Calculated properties

| formula | symmetry | case | functional | remark | result |
|---|---|---|---|---|---|
| β-Si3N4(0001) with 6.0 NH2 and 6.0 NH per nm² | - | band of the umbrella of CH3 bonded to Si (2 modes per cell) at the reacting site after the step N-H* + SiMe3(NMe2) → N-SiMe2(NMe2)* + CH4, 1.5 nm² cell | DFT (PBEsol) | such values missed their lab check in r2SCAN+rVV10; the product may have lower forms | intensity-weighted band center in the harmonic approximation 1205 cm^-1 |
| clean Si(001)-2×1 | - | band of the rock of GeH3 bonded to Ge (2 modes per cell) at the reacting site after the step GeH4(g) → GeH3* + H* (at neighbouring atoms of two dimers in one row (bare Si and bare Ge)), 2.4 nm² cell | r2SCAN+rVV10 | the product may have lower forms | intensity-weighted band center in the harmonic approximation 454 cm^-1; harmonic vibrational frequency upon H-to-D isotopic substitution 333 cm^-1 |
| (-111) facet of monoclinic HfO2 hydroxylated to 2.3 terminal and 2.3 bridging OH sites per nm² | - | band of the bend of OH bonded to Hf (one mode per cell) at the reacting site before the step (O)2HfCl2* + H2O → (O)2HfCl(OH)* + HCl (earlier: HfCl4 binds at O-H and loses Cl as HCl, then the grafted group loses Cl as HCl to another O-H), 1.3 nm² supercell | rev-vdW-DF2 | such values missed their lab check in r2SCAN+rVV10 | vibrational frequency in the harmonic approximation 664 cm^-1 |
| amorphous SiO2 with a surface OH density of 4.1 nm⁻² | - | band of the O-H stretch of weakly hydrogen-bonded OH bonded to Si (one mode per cell), 1.5 nm² supercell | rev-vdW-DF2 | such values missed their lab check in r2SCAN+rVV10; one small patch, and a learned potential made the glass | vibrational frequency in the harmonic approximation 3609 cm^-1 |
| surface-hydroxylated α-Al2O3(0001) with bridge-bonded OH at an areal density of 15.3 nm⁻² | - | band of the symmetric C-H stretch of CH3 bonded to Si (3 modes per cell) at the reacting site after the step O-H* + SiMe3(NMe2) → O-SiMe3* + HNMe2, 1.4 nm² supercell | DFT (PBEsol) | such values missed their lab check in r2SCAN+rVV10; the product may have lower forms | intensity-weighted band center in the harmonic approximation 2935 cm^-1 |
| monoclinic ZrO2 | P21/c | Si on Zr's site next to interstitial H, charge -1, C1 symmetry, local vibrational mode: the highest of 6, mainly a stretch of Si-H | RPBE at r2SCAN's lattice | - | vibrational frequency in the harmonic approximation 2654 cm^-1 |
| gaseous AlBr2⁻ | - | singlet, anion of: aluminium dibromide | ωB97X-D3(BJ) | - | harmonic wave number ν̃ of vibration 1 of 3 in order of increasing energy 90 cm^-1; harmonic wave number ν̃ of vibration 2 of 3 in order of increasing energy 278 cm^-1; harmonic wave number ν̃ of vibration 3 of 3 in order of increasing energy 299 cm^-1 |